First-principles data

According to HSE06@PBE, a (10-10)-oriented surface of wurtzite aluminium nitride (P63mc) (10.8-Å-thick slab) has an EA of 2.67 eV. In experiments on AlN (wurtzite, P63mc), the electron affinity is 1.9 eV (298 K).